DFT results

Q: What does ωB97M-V//r²SCAN+rVV10 give for the reaction O-Co(C5H5)* + H2S → O-Co(SH)* + CpH (co-reactant's ligand exchange; following O-H* + CoCp2 → O-Co(C5H5)* + CpH; the grafted Co is bonded to one O and one OH of the surface) on α-cristobalite SiO2(101) surface with a single-silanol density of 4.9 nm⁻² (in-plane supercell area 1.63 nm²) (remark: not checked against measurements; its electronic state is in doubt; the reference surface isn't in its lowest form)?
A: The adsorption energy before reaction (negative if bound) is -0.77 eV, the reaction energy (from the separated reactants to the separated products) is -0.01 eV, the reaction energy (from the separated reactants to the separated products, at the best site found) is -0.13 eV and the reaction energy (from the separated reactants to the adsorbed products, before desorption) is -0.31 eV.